{"compound": "TiC₃O₈", "space_group": "#65", "method": "GGA-PBEsol", "remark": "doubtful", "average electron effective mass [m_e]": 1.21}
{"compound": "Cs3As5O9", "space_group": "P31m", "method": "GGA-PBE", "average electron effective mass [m_e]": 0.63}
{"compound": "Sr₂CsAsI₂", "space_group": "#187", "method": "rSCAN", "average electron effective mass [m_e]": 0.33}
{"compound": "GeSiO4", "space_group": "I-4", "system": "-3% uniaxial strain along [100], other dimensions held", "method": "GGA-PBEsol", "average electron effective mass [m_e]": 0.55}
{"compound": "La2ScAlO6", "space_group": "Pm", "method": "GGA-PBEsol", "average electron effective mass [m_e]": 0.63}
{"compound": "Zn₇S₄Se₃", "space_group": "#160", "method": "mBJ", "average electron effective mass [m_e]": 0.24}
{"compound": "In2GaAlS6", "space_group": "Cm", "method": "GGA-PBEsol", "average electron effective mass [m_e]": 0.16}
{"compound": "TaScBa₂O₆", "space_group": "#25", "system": "[100] axis strained uniaxially by +1.5%", "method": "r2SCAN meta-GGA", "remark": "doubtful", "average electron effective mass [m_e]": 0.56}
{"compound": "gallium monosulfide", "space_group": "#186", "system": "[11̄00], [112̄0] shear strain component = +3.38%", "method": "PBE+D3(BJ)", "average electron effective mass [m_e]": 0.46}
{"compound": "Sb₂SeTe₂", "system": "two-dimensional crystal, ε = +1.5% along the shortest lattice translation, zero transverse strain", "method": "WC", "average electron effective mass [m_e]": 0.10}
{"compound": "Ge3Si3N8", "space_group": "C2", "system": "-4.5% uniaxial strain along [001], other dimensions held", "method": "GGA-PBEsol", "average electron effective mass [m_e]": 0.54}
{"compound": "Zn₂SSe", "space_group": "#115", "system": "+0.5% (001) biaxial strain", "method": "GGA-PBEsol", "average electron effective mass [m_e]": 0.12}